Bi4Mg2Sr3 (space group #12) by r2SCAN+rVV10 -> resistivity–mean free path product along the worst axis 272 ×10⁻¹⁶ Ω m²
Ti6RhGa5 (space group Immm) by r2SCAN -> resistivity–mean free path product along the worst axis 30.7 ×10⁻¹⁶ Ω m²
SnNi2Ca6 (space group #71) by r2SCAN -> resistivity–mean free path product along the worst axis 66.8 ×10⁻¹⁶ Ω m²
Ba3Zn2Ga3 (space group Cmcm) by r2SCAN -> resistivity–mean free path product along the worst axis 54.4 ×10⁻¹⁶ Ω m²
Sn4RuCo (space group #97) by r2SCAN -> resistivity–mean free path product along the worst axis 26.1 ×10⁻¹⁶ Ω m²
Ag5AuGa2 (space group Immm) by r2SCAN -> resistivity–mean free path product along the worst axis 11.9 ×10⁻¹⁶ Ω m²
Pd4Hf3As4 (space group #6) by r2SCAN -> resistivity–mean free path product along the worst axis 358 ×10⁻¹⁶ Ω m²
VSb2 (space group #140) by r2SCAN -> resistivity–mean free path product along the worst axis 39.8 ×10⁻¹⁶ Ω m²
MnTiB4 (space group #191) by r2SCAN -> resistivity–mean free path product along the worst axis 45.6 ×10⁻¹⁶ Ω m²
RhPdCu (space group P4/nmm) by r2SCAN -> resistivity–mean free path product along the worst axis 10.6 ×10⁻¹⁶ Ω m²
GaRh5Ti6 (space group #71) by r2SCAN -> resistivity–mean free path product along the worst axis 19.3 ×10⁻¹⁶ Ω m²
BiPd9Ca2 (space group #123) by r2SCAN -> resistivity–mean free path product along the worst axis 20.5 ×10⁻¹⁶ Ω m²